According to ωB97X-D3(BJ), the gas-phase conversion of SiBrI₃ to SiI₄ via protonolysis by HI with release of HBr has a bond length r(Si–Br) (reactant 1, reacting bond) of 2.19 Å, a BO_Mayer(Si–Br) of the reacting bond in reactant 1 of 1.23, a Si partial charge in the first reactant (Hirshfeld scheme) of 0.18 e, a separation between the H and I atoms of the second reactant's reacting bond of 1.61 Å and a Mayer bond index for the H-I bond that reacts in the second reactant of 0.99.